Calculated properties

[revTPSS] C2SiTi (R3m): harmonic mean of the directional hole effective masses = 1.364 m₀
[optB88-vdW] IrRu (P4/mmm) (remark: doubtful: it includes the strain energy of another functional's geometry): ΔHf = 0.0 eV/atom
[MACE-MPA-0 (machine-learned potential)] HfS4Zr (P-4m2) (remark: without LO-TO splitting): highest phonon wavenumber at q = 0 (without LO–TO splitting) = 330 cm^-1
[MEAM (force field)] FeCo2 (C2/m), -1.5% biaxial strain in the (001) plane: atomic volume = 11 A^3/atom